DFT results

Formula, Case, Theory, Remark, Result
C on O's site with added H near the interface of amorphous Al2O3 on amorphous InGa3Zn2O8, 5.9 Å into the amorphous InGa3Zn2O8 from interface 1, TASK, one site in one model; the glass itself may hold the carrier; the passivant doesn't stay bonded at the defect; includes a wider rearrangement of the stack; an unsure charge correction; the same calculation in HSE06 missed its lab check, +5/+1 trap level above the valence band edge of amorphous InGa3Zn2O8 2.10 eV
N substituting for O near the a-HfO2/a-InGa3Zn2O8 interface, 0.6 Å into the amorphous InGa3Zn2O8 from interface 1, HISS, one site in one model; a metastable level in HSE06; the glass itself may hold the carrier; the same calculation in HSE06 missed its lab check, 0/-1 trap level above the valence band edge of amorphous InGa3Zn2O8 3.11 eV